DFT results

[r2SCAN+rVV10] alpha-arsenic telluride(100): ionization potential = 4.87 eV
[DFT-r2SCAN] TmScB2O6(10-14) (#148) (remark: 4f levels left out): ionization potential = 6.79 eV
[DFT-r2SCAN] Bi2Ca2Se5(0001) (#164): ionization potential = 6.33 eV
[DFT-r2SCAN] Sr2HfO4 (P42/ncm), (001) surface: ionization potential = 4.35 eV
[DFT-r2SCAN] Au2CdGeS4(100) (#33): ionization potential = 6.10 eV
[DFT-r2SCAN] LiTl3Mo2O8 (P63mc), (10-10) surface: ionization potential = 6.14 eV
[DFT-r2SCAN] Ba3Al3N5 (P-1), (10-1) surface: ionization potential = 2.02 eV
[r2SCAN+rVV10] ZnSr2SbP(11-20) (#187): ionization potential = 3.34 eV
[DFT-r2SCAN] C (Fd-3m), (311) surface: ionization potential = 6.20 eV [lab value: C (diamond, Fd-3m): ionisation energy 6.02 eV (single crystal, photoelectric threshold, type IIb, photoemission)]
[DFT-r2SCAN] monoclinic LiYO2 (P21/c), (10-1) surface: ionization potential = 5.25 eV
[DFT-r2SCAN] Tm2O2S (thulium oxysulfide) (#164), (01-11) slab (remark: 4f levels left out): ionization potential = 5.47 eV
[DFT-r2SCAN] SrP3(20-1) (#12): ionization potential = 2.99 eV
[DFT-r2SCAN] ZnSr2N2(110) (#139): ionization potential = 3.24 eV
[r2SCAN+D4] SbAs3Te6(10-2) (#11): ionization potential = 4.80 eV
[DFT-r2SCAN] Nb2Mg3O8(121) (#88): ionization potential = 6.66 eV
[DFT-r2SCAN] orthorhombic praseodymium borate(101) (remark: 4f levels left out): ionization potential = 5.65 eV
[DFT-r2SCAN] Ga4Bi2O9(010) (#18): ionization potential = 5.95 eV
[DFT-r2SCAN] Ge5Te6 (C2/c), (010) surface: ionization potential = 4.65 eV
[DFT-r2SCAN] GaInTe3(010) (#9): ionization potential = 5.20 eV
[r2SCAN+rVV10] Bi3SbTe6(0001) (#166): ionization potential = 5.51 eV
[DFT-r2SCAN] SnS2 (tin disulfide) (#227), (210) slab: ionization potential = 6.03 eV [lab value: SnS2 (P-3m1): ionisation energy 6.44 eV (single crystal, 300 K, slight surface contamination, possible band bending, XPS)]
[DFT-r2SCAN] Al3CuAs2Se2(001) (#115): ionization potential = 6.00 eV
[DFT-r2SCAN] NiMnIn2O6 (P21/c), (111) surface: ionization potential = 5.89 eV
[DFT-r2SCAN] Al2ZnGeN4(102) (#121): ionization potential = 5.34 eV